DFT results

When polar Pca2₁ ZrO2 containing Cr on 18.8% of cation sites together with compensating O-site vacancies on 4.69% of O sites (σ = 0, single SQS configuration, Zr26Cr6O61) is calculated with r2SCAN+rVV10 (remark: the polar phase is strongly distorted), the Born effective charge Z* of Cr (average) is 3.35 e, the Born effective charge Z* of Zr (average) is 5.32 e and the Born effective charge Z* of O (average) is -2.60 e.
When t-phase HfO2 (P42/nmc) with 6.25% Cr (cation-site basis) and 1.56% compensating O vacancies (O-site basis) (σ = 0, single SQS configuration, Hf30Cr2O63) is calculated with r2SCAN+rVV10 (remark: the tetragonal cell is distorted, and is tetragonal only on average), the Born effective charge Z* of Cr (average) is 3.27 e, the Born effective charge Z* of Hf (average) is 5.19 e and the Born effective charge Z* of O (average) is -2.57 e.